Calculated properties

Compound & Symmetry & System & Method & Remark & Result \\
\hline
monoclinic HfO2 & - & tantalum-on-hafnium substitution paired with a strontium-on-hafnium substitution (Ta_{Hf}–Sr_{Hf}), charge 0, spin 1/2, about C1 symmetry, nucleus: Ta with 7 O at 1.86 to 2.23 Å, part of the defect, 3.87 Å from the atom with the most spin & PBEsol on HSE06 geometries & - & net spin on the atom (in its Voronoi cell) 0.000 electrons \\
4H-SiC & P63mc & Ti on Si's site next to interstitial F, 4H polytype, charge 0, spin 1/2, on the quasi-cubic site of Si, about Cs symmetry, nucleus: Ti with 1 F at 1.87 Å, 4 C at 1.99 to 2.20 Å and 3 Si at 2.53 to 2.58 Å, part of the defect and with the most spin & PBEsol on HSE06 geometries & this charge is never the stable one & net spin on the atom (in its Voronoi cell) 0.458 electrons \\
β-Si3N4 & - & silicon on the nitrogen site paired with a carbon-on-nitrogen substitution (Si_{N}–C_{N}), charge -1, spin 1/2, on the N site with 3 Si at a mean 1.73 Å and the N site with 3 Si at a mean 1.73 Å, about C1 symmetry, nucleus: Si with 4 N at 1.69 to 1.73 Å, 2.99 Å from the atom with the most spin & HSE & this charge is never the stable one & net spin on the atom (in its Voronoi cell) 0.012 electrons; net s spin on the atom (in its PAW sphere) 0.005 electrons; net p spin on the atom (in its PAW sphere) 0.004 electrons; net d spin on the atom (in its PAW sphere) 0.001 electrons \\
Si & - & interstitial chromium paired with a gold substitutional (Cr_{i}–Au_{Si}), charge -1, spin 2, about Cs symmetry, nucleus: Au with 4 Si at 2.32 to 2.48 Å and 1 Cr at 2.59 Å, part of the defect, 2.59 Å from the atom with the most spin & DD-PBE0 on HSE06 geometries & sensitive to the k-mesh & net spin on the atom (in its Voronoi cell) -0.080 electrons \\
HfSiO4 & I4_1/amd, No. 141 & titanium-on-hafnium substitution paired with a phosphorus-on-silicon substitution (Ti_{Hf}–P_{Si}), charge -1, spin 1, about Cs symmetry, nucleus: Hf with 8 O at 2.12 to 2.31 Å, 3.6 Å from the atom with the most spin & DD-PBE0 on HSE06 geometries & - & net spin on the atom (in its Voronoi cell) 0.005 electrons \\